Simulation summary

Crystal & Case & Functional & Remark & Apparent reaction barrier measured from the isolated neutral site and gaseous HF [eV] \\
\hline
vacant O site near the interface of SiO$_{2}$ on both polar faces of GaN & 3.0 Å into the amorphous SiO2 from interface 1, the Ga face, (0001), of GaN against SiO2, total charge 0, reaction: among the atoms of Si-Si + HF, a step that breaks Ga-F, Si-Si and O-H and forms Ga-H, Si-F and Si-F & r2SCAN meta-GGA & one path at one site in one model; a more direct path may be much lower; more than one step, with one saddle converged; not checked against measurements & 0.12 \\